Computed values

Compound  Case  Functional  Remark  Optical effective mass of the valence-band holes [mₑ]  Unscreened Drude plasma energy [eV]
SiGe (F-43m) with Be on 6.25% of the Si sites (1.5×10²¹ cm⁻³)  ordered alloy, periodic array of neutral dopants, at the undoped r2SCAN lattice, no spin-orbit coupling  r²SCAN  the same calculation in HSE06 missed its lab check  0.394  3.20
GaAlAs2 (P-4m2) with Be on 6.25% of the Al sites (6.8×10²⁰ cm⁻³)  ordered alloy, periodic array of neutral dopants, at the undoped r2SCAN lattice, no spin-orbit coupling  TASK on r²SCAN geometries  the same calculation in HSE06 missed its lab check  0.480  1.40
F-43m AlAs host with carbon incorporated at 3.12% of the arsenic lattice positions (6.8×10²⁰ cm⁻³)  periodic charge-neutral doping, pristine r2SCAN lattice constants, SOC not included  TASK on r²SCAN geometries  the same calculation in HSE06 missed its lab check  0.564  1.29